First-principles data

Formula & System & Theory & Remark & Result \\
\hline
Ta(CH$_{3}$)$_{3}$Cl$_{2}$ + AlH$_{3}$ → TaH(CH$_{3}$)$_{3}$Cl + AlH$_{2}$Cl (gas-phase ligand exchange) & - & collision-limit rate theory on CCSD(T)//ωB97X-D3(BJ) & not checked against measurements; no saddle was found, and the real rate may be far lower & log10 of an upper bound on the rate constant in cm³ molecule⁻¹ s⁻¹ (100 °C, high-pressure limit) -11.1; log10 of an upper bound on the rate constant in cm³ molecule⁻¹ s⁻¹ (200 °C, high-pressure limit) -10.4; log10 of an upper bound on the rate constant in cm³ molecule⁻¹ s⁻¹ (300 °C, high-pressure limit) -9.9; log10 of an upper bound on the rate constant in cm³ molecule⁻¹ s⁻¹ (400 °C, high-pressure limit) -9.7 \\
gas-phase reaction CH3CH(CH3)CH3 → CH3CHCH3 + CH3 & - & rev-vdW-DF2//PBE0-D3(BJ) & - & reaction enthalpy at 298 K 356.8 kJ/mol \\
amorphous InGaZnO_x (In/Ga/Zn molar ratio 5/1/3) & In atom (bonded to 6 O; 2.52 Å from the defect) at interstitial H (charge +1; as a hydroxyl; nearest metals Zn at 2.2 Å, Ga at 2.4 Å, In at 2.5 Å, In at 2.8 Å and In at 2.9 Å) & DFT-r2SCAN & such values missed their lab check, which had only other elements; a learned potential made the glass & quadrupole coupling C_Q of ¹¹⁵In -140 MHz; field-gradient asymmetry η 0.63 \\
bare (001) face of TiSi$_{2}$ in the C54 structure (Strukturbericht notation) & reaction HfCl4 → HfCl3* + Cl* at a full inhibitor layer of 3-hexyne (bound by hexyne → C6H9* + H*; 2.6 per nm²), less one molecule per cell,, 1.57 nm² cell & optB88-vdW//r²SCAN+rVV10 & not checked against measurements; the slab has a lower form & reaction energy (from the separated reactants to the adsorbed products) -2.70 eV \\
gas-phase dissociation Se(SiMe3)F → SeF + SiMe3 & - & CCSD(T)//ωB97X-D3(BJ) & not checked against measurements & bond dissociation energy at 0 K 3.35 eV \\
amorphous Ga2O3 & Ga atom (bonded to 5 O; 3.68 Å from the defect) at an O vacancy (charge 0; the missing O was bonded to 3 Ga; nearest metals Ga at 1.5 Å, Ga at 1.6 Å, Ga at 2.5 Å, Ga at 3.3 Å and Ga at 3.3 Å) & HSE06 on r²SCAN geometries & such values missed their lab check; a learned potential made the glass & quadrupole coupling C_Q of ⁷¹Ga -21.3 MHz \\
Sb substituting for one Ir atom at a depth of 2.3 Å in Al/Ir-terminated IrAl(110) & - & r²SCAN+rVV10 on rescaled rev-vdW-DF2 geometries & the same calculation in rev-vdW-DF2 missed its lab check on pure metals & substitution energy (Sb taken from gaseous SbH3 minus 3/2 H2, Ir returned to solid Ir) 2.39 eV; segregation energy (from the like site 4.4 Å deep, negative if this site is favored) -1.42 eV \\
the gas-phase dissociative electron attachment e⁻ + C2F3I → C2F3 + I⁻ & parent molecule: trifluoroiodoethylene & CCSD(T)//ωB97X-D3(BJ) & not checked against measurements & thermochemical threshold energy at 0 K -0.08 eV \\
interstitial O in a-InGaZnO$_{4}$ cooled at a rate of 270 K ps⁻¹ & at a site where it rests at charge 0 as a peroxide ion, with O bonded to Ga at 1.84 Å, Zn at 2.01 Å, and O bonded to In at 2.13 Å & DD-PBE0 & a learned potential made the glass; not checked against measurements, and a related check on crystals missed; one site in one model & transition level below conduction band (0/-2) 1.42 eV; transition level above valence band (0/-2) 1.88 eV \\
silanol-terminated SiO$_{2}$ (α-cristobalite, (101) face) with 4.9 single ≡Si–OH sites per nm² & C atom (in C10H25HfN2O; bonded to O and 3 C) of the adsorbed product of the step O-Hf(NEtMe)3* + tBuOH → O-Hf(NEtMe)2(OtBu)* + HNEtMe (earlier: Hf(NEtMe)4 binds at O-H and loses NEtMe as HNEtMe), coverage 0.61 per nm² & PBEsol ΔSCF on r²SCAN+rVV10 geometries & not checked against measurements; the product may have lower forms & core-level C 1s binding-energy shift (relative to C bonded to O and 3 C in gaseous tBuOH) -0.48 eV \\
Ru(0001) with adsorbed cyclo-CCCH$_{2}$CH$_{2}$CCHCH$_{2}$CH & - & rev-vdW-DF2 & - & net Bader charge on the adsorbate -0.99 e; work function change on adsorption (one adsorbate per 1.02 nm²) -0.89 eV; highest harmonic wavenumber of the adsorbate 3007 cm-1 \\
gaseous WI & name: tungsten monoiodide & ωB97M-V without VV10//ωB97X-D3(BJ) & not checked against measurements & mean static electronic polarizability 13.8 Å³ \\